Calculated properties

MACE-MPA-0 (machine-learned potential) gives disodium carbonate (Na₂CO₃) in No. 12 an enthalpy of formation of -1.89 eV atom⁻¹. When Na2CO3 (C2/m) is measured, the formation enthalpy is -272 kcal/mol (298 K).

PW91 predicts that TiW₂(112̄0) surface in No. 164 (11.1 Å thick film) has a calculated band gap Eg of 0.00 eV.

DFT-PBE predicts that YAl₃N₄(112̄0) surface in No. 156 (6.5 Å thick film) has an IP of 4.57 eV.

DFT-PBEsol gives a Br_O center (site 2 of 3) in lead zirconate titanate 50/50 (Pb₂ZrTiO₆) in No. 107 (sublattice concentration 1/18) an a of 5.649 Å, a length of lattice vector c of 9.292 Å and a relative change in volume per atom of 11.22 %.

rev-vdW-DF2 gives a neutral Va_Sb center in GaBNSb in No. 160 (28-site supercell) a mean outward displacement of first-shell atoms from the defect site of 0.141 Å and a greatest distance moved by any host atom of 0.599 Å.

DFT-PBEsol predicts that YPtGa₃ in No. 119 has an a of 4.047 Å, a length of lattice vector c of 10.84 Å, a density of 9.224 g/cm3, an average nearest-neighbour interatomic distance of 2.588 Å and a shortest nearest-neighbor distance of 2.391 Å.

DFT-PBEsol gives NaLiAl₂Se₄ in No. 20 an a of 9.136 Å, a lattice parameter b of 9.609 Å, a length of lattice vector c of 9.165 Å, a density of 3.300 g/cm3, an average nearest-neighbour interatomic distance of 2.452 Å and a shortest nearest-neighbor distance of 2.362 Å.

DFT-PBE gives La₄N₂S₃(100) surface in No. 58 (10.2 Å thick film) an average nearest-neighbour interatomic distance of 2.529 Å and a shortest nearest-neighbor distance of 2.277 Å.

WC predicts that rocksalt scandium monoantimonide has a mean density of states in a window of roughly ±0.2 eV centred on EF of 0.184 states/eV per atom and an average band velocity magnitude at EF of 6.558 10⁵ m/s.

DFT-PBE gives GaAlS₃(100) surface in No. 12 (7.6 Å thick film) an IP of 6.03 eV.

rev-vdW-DF2 gives a neutral Va_Te center (site 3 of 7) in GeBi₃SbTe₇ in No. 156 (36-atom supercell, elemental reference states) (remark: doubtful) a defect formation enthalpy ΔHf of 1.63 eV.

GW (G₀W₀@PBE) predicts that ordered AlAs₀.₇₅P₀.₂₅ in No. 215 has a calculated band gap Eg of 1.91 eV.

DFT-PBE predicts that S substituting for As in zinc-blende AlAs in F-43m (1 in 16) (remark: doubtful) has a total spin moment ms of the cell of 0.165 μ_B and a maximum atom-resolved spin moment of 0.003 μ_B.

SCAN gives SnWO₅ in No. 26 (remark: doubtful) a hole effective mass mh* harmonically averaged over directions of 2.909 m_e.

DFT-PBE gives a neutral Va_Ga center (site 2 of 3) in In₃Ga₃Al₂N₈ in No. 8 (32-site supercell) a mean outward displacement of first-shell atoms from the defect site of 0.255 Å and a greatest distance moved by any host atom of 0.288 Å.

PBE+D3(BJ) predicts that an isolated sheet of hafnium(IV) telluride (HfTe₂) in No. 164 (thickness of 2 layers) has an average nearest-neighbour interatomic distance of 2.876 Å, an out-of-plane distance between the outermost atoms of 10.22 Å and an average interlayer distance d of 6.621 Å.